Calculated properties

HSE12s run on KGdTe4 in P4/nbm, (100) surface, 13.5 Å film finished: IP = 4.98 eV
HSE06 run on (110)-oriented CuV₂O₆ surface in P1̄, 9.6 Å film finished: largest local magnetic moment (spin contribution) = 0.775 Bohr magnetons
PBEsol run on LaCoN3 in P-1, (100) surface, 12.1 Å film finished: surface energy γ = 0.63 J m⁻²
rMS-RPBEl run on ScAg3P2O8 in C2/m finished: volume per atom = 13.4 A^3/atom